DFT results

Al10MoW (P312), uniaxial strain ε = +1.5% along [1-100]; r2SCAN meta-GGA; density of states within about 0.4 eV of the Fermi energy 0.170 states/eV per atom; energy relative to the unstrained structure 2.482 meV/atom; σ_uniaxial (tensile > 0) 3.468 GPa
SiMo4Ge7 (Pm), (001)-plane biaxial strain: -0.5%; rev-vdW-DF2; atomic volume 15.9 Å^3/atom